* BaAg₂GeSe₄ (#23), substitutional Ho on the Ag site: r2SCAN+rVV10 with HSE06 band edges (remark: further charges may be stable; 4f levels left out) (2+/0) CTL above the VBM 0.41 eV, (2+/0) CTL below the CBM 0.51 eV
* ordered ZnSe₀.₈S₀.₂ (#160), substitutional vanadium on the Zn site, site at 0 0 0.2, multiplicity 3, Wyckoff letter a: HSE06 (1+/0) CTL above the VBM 1.27 eV, (1+/0) CTL below the CBM 1.18 eV
* Ag₂Al₂SeS₃ (#5), substitutional Si on the Al site: DD-RSH-CAM (1+/1-) CTL above the VBM 3.17 eV, (1+/1-) CTL below the CBM 0.39 eV
* AgCuCdSiTe₄ (#82), substitutional P on the Si site: r2SCAN+rVV10 with HSE06 band edges (1+/0) CTL above the VBM 0.58 eV, (1+/0) CTL below the CBM 0.58 eV, (0/1-) CTL above the VBM 0.97 eV, (0/1-) CTL below the CBM 0.20 eV
* CuAlSnSe₄ (#82), Al antisite on the Sn site: r2SCAN+rVV10 with HSE06 band edges (0/1-) CTL above the VBM 0.07 eV, (0/1-) CTL below the CBM 1.52 eV
* BiIn₃S₄ (#9), H interstitial defect: DD-RSH-CAM (1+/0) CTL above the VBM 1.25 eV, (1+/0) CTL below the CBM 0.01 eV
* wurtzite-derived beryllium silicon nitride, N-site vacancy, site at 0.08 0.62 0.37, multiplicity 4, Wyckoff letter a: DD-RSH-CAM (1-/2-) CTL above the VBM 6.37 eV, (1-/2-) CTL below the CBM 1.14 eV, (2-/3-) CTL above the VBM 6.95 eV, (2-/3-) CTL below the CBM 0.55 eV
* α-quartz germanium dioxide (#152), substitutional Hf on the Ge site paired with substitutional Al on the Ge site: PBE0 (remark: the host may rearrange around Al_Ge–Hf_Ge(+1)) (1+/0) CTL above the VBM 0.86 eV
* YScO3 (Ibca), Zr on Sc's site, site 8c at 0.46 0 0.25: r2SCAN with HSE06 band edges (1-/2-) CTL above the VBM 5.33 eV, (1-/2-) CTL below the CBM 0.29 eV, (2-/3-) CTL above the VBM 5.51 eV, (2-/3-) CTL below the CBM 0.10 eV
* ordered ZnSe₀.₅S₀.₅ (#156), substitutional Li on the Zn site, site at 0 0 0, multiplicity 1, Wyckoff letter a: HSE06 (0/1-) CTL above the VBM 0.13 eV, (0/1-) CTL below the CBM 2.53 eV
* monoclinic HfO2 (P21/c), N on O's site next to interstitial Cu: r2SCAN (remark: N_O–Cu_i(+5) may not be converged) (5+/4+) CTL above the VBM -0.27 eV
* RbKS (Pnma), Ba on Rb's site: r2SCAN+rVV10 with HSE06 band edges (1+/0) CTL above the VBM 3.33 eV, (1+/0) CTL below the CBM 0.08 eV
* chalcopyrite InGaP2 (I-42d), O on P's site: r2SCAN with HSE06 band edges (remark: further charges may be stable) (1+/1-) CTL above the VBM 1.13 eV, (1+/1-) CTL below the CBM 0.84 eV
* zirconia (ZrO₂) (#29), substitutional Mo on the Zr site: HSE06 (2+/1+) CTL above the VBM 2.30 eV, (2+/1+) CTL below the CBM 3.20 eV, (1+/0) CTL above the VBM 2.57 eV, (1+/0) CTL below the CBM 2.93 eV, (0/1-) CTL above the VBM 3.82 eV, (0/1-) CTL below the CBM 1.68 eV
* Cu₂CdSnTeSe₃ (#8), Cu-site vacancy: r2SCAN+rVV10 with HSE06 band edges (0/1-) CTL above the VBM 0.04 eV, (0/1-) CTL below the CBM 0.56 eV
* Be₂Si₂As₃P (#5), P-site vacancy: DD-RSH-CAM (1+/0) CTL above the VBM 0.96 eV, (1+/0) CTL below the CBM 0.69 eV, (0/1-) CTL above the VBM 1.50 eV, (0/1-) CTL below the CBM 0.15 eV
* sodium silicide (NaSi) (#15), substitutional As on the Si site, on the 8f position with (x, y, z) = (0.06, 0.2, 0.69): r2SCAN with HSE06 band edges (1+/0) CTL above the VBM 0.97 eV, (1+/0) CTL below the CBM 0.71 eV
* chalcopyrite ZnGeP2 (I-42d), Fe on Zn's site: r2SCAN with HSE06 band edges (1+/0) CTL above the VBM 0.16 eV, (1+/0) CTL below the CBM 1.73 eV, (0/1-) CTL above the VBM 0.98 eV, (0/1-) CTL below the CBM 0.91 eV
* calcium scandate (CaSc₂O₄) (#227), Sc-site vacancy: r2SCAN with HSE06 band edges (2-/3-) CTL above the VBM 1.90 eV, (2-/3-) CTL below the CBM 3.67 eV
* CsTmZnSe₃ (#63), substitutional Li on the Zn site: HSE06 (remark: further charges may be stable; 4f levels left out) (1+/1-) CTL above the VBM 0.17 eV, (1+/1-) CTL below the CBM 2.90 eV
* ZnGa2O4 (Imma), Al on Zn's site: r2SCAN with HSE06 band edges (1+/0) CTL above the VBM 3.34 eV, (1+/0) CTL below the CBM 0.03 eV
* scandium carbodiimide (Sc₂(CN₂)₃) (#167), substitutional Mn on the Sc site: HSE06 (1+/0) CTL above the VBM 1.02 eV, (1+/0) CTL below the CBM 3.65 eV, (0/1-) CTL above the VBM 1.76 eV, (0/1-) CTL below the CBM 2.91 eV
* Ti₂Ir₂BiAs (#6), Ir-site vacancy, site at 0.74 0 0.01, multiplicity 1, Wyckoff letter a: r2SCAN with HSE06 band edges (1+/0) CTL above the VBM 0.79 eV, (1+/0) CTL below the CBM 0.45 eV, (0/1-) CTL above the VBM 1.02 eV, (0/1-) CTL below the CBM 0.23 eV, (1-/2-) CTL above the VBM 1.20 eV, (1-/2-) CTL below the CBM 0.04 eV
* TiGeO4 (P21/c), Sb on Ge's site: r2SCAN with HSE06 band edges (remark: further charges may be stable) (1+/0) CTL above the VBM 3.02 eV, (1+/0) CTL below the CBM 0.21 eV